Simulation summary

TiN in Fm-3m, #225, type-B close-packed step edge with a triangular microfacet on the Ti-terminated (111) face, unreconstructed, one layer high, from the vicinal (331) surface with terraces 6.0 Å wide, second lowest-energy edge termination in PBEsol at midway chemical potentials, whose least coordinated atom is Ti with 2 neighbours, with 0.33 fewer N atoms per period than the crystal and its terraces would have by LDA on rescaled PBEsol geometries (remark: such dipoles came out smaller than the few measured ones) -> step dipole per period along the edge (positive values lower the work function) 0.464 D
Ni in Fm-3m, open step along [11-2] on the (111) surface, unreconstructed, one layer high, from the vicinal (243) surface with terraces 7.3 Å wide by LDA on rescaled PBEsol geometries (remark: such dipoles came out smaller than the few measured ones) -> step dipole per period along the edge (positive values lower the work function) 0.311 D